DFT results

Crystal, Symmetry, System, Method, Remark, Result
TlP6I, C2, -, r²SCAN+rVV10, -, crystal density 4.21 g/cm3; E_coh 3.28 eV per atom
NaAsSeS, "Cc, monoclinic", -, hybrid DFT (HSE06), -, computed E_gap 1.69 eV
NaNiPO₄·3H₂O, "P3, trigonal", -, r²SCAN+U+rVV10, -, computed smallest direct gap 4.71 eV
La₄Mg₃Al, "Im3̄m, cubic", -, DFT (r2SCAN), -, crystal density 4.49 g/cm3; signed distance to the hull of all other phases (positive above) 22 meV atom⁻¹; E_coh 3.25 eV per atom; DOS at EF 1.01 per eV per atom
AgBe₂InTe₄, "I4̄, tetragonal", -, r²SCAN with spin-orbit coupling, -, split-off energy Δ0 at the VBM in r²SCAN 0.739 eV; r2SCAN spin splitting at the valence band maximum 5 meV; r2SCAN Rashba coefficient αR at the valence band maximum 0.22 eV Å; fraction of the valence-band-edge spin texture along a single axis (r2SCAN) 50 %; overall single-axis fraction of the VBM spin texture (r2SCAN) 50 %
Ba2CaAl3Si3, P-31m, -, DFT (r2SCAN), -, crystal density 3.39 g/cm3; signed distance to the hull of all other phases (positive above) 21 meV atom⁻¹; E_coh 3.88 eV per atom; DOS at EF 0.46 per eV per atom
BaMgAsH, "P4/nmm, tetragonal", -, DFT (r2SCAN), -, E_form -0.99 eV per atom
TiVMn, "Imma, orthorhombic", "double counting: fixed, kelvin: 600", PBEsol+DMFT at 600 K with a fixed double counting, -, magnetic-ion contribution to the states at the poorer edge of the DMFT gap (0 if there is no gap or a wide band sets it) 0.0 %; DMFT average long-lived local moment per Mn atom 0.3 μ_B
Ca₂N (dicalcium nitride), "P3̄m1, trigonal", -, r²SCAN+rVV10, -, magnetic moment per atom 0.00 μB/atom
MgNiO2, P4/mmm, -, "r²SCAN+U+rVV10 fit to orders, Monte Carlo", -, Néel temperature from energy mapping 355 K
BaSr3MnO5, Pmmn, -, r²SCAN+U, -, computed smallest direct gap 1.53 eV
UMgRu₂, "Fm3̄m, cubic", -, DFT-PBE, -, atomic volume 17.3 Å3/atom
Ga₂Si₂Te₅, "F4̄3m, cubic", -, DFT-PBE, -, computed smallest direct gap 1.67 eV
Tl₃Zn₂F₇, "Cmmm, orthorhombic", -, DFT (r2SCAN), -, crystal density 7.73 g/cm3; signed distance to the hull of all other phases (positive above) 9 meV atom⁻¹; E_coh 3.52 eV per atom
GdNiGe, "Pnma, orthorhombic", -, DFT (r2SCAN), -, atomic volume 18.0 Å3/atom
NiCrF6, Pn-3, -, r²SCAN+U, the magnetic order is undecided, maximum local magnetic moment 1.77 μ_B; volume magnetization μ0M 0.00 T; energy gain of the FM state over the most stable alternative spin configuration -4 meV per magnetic atom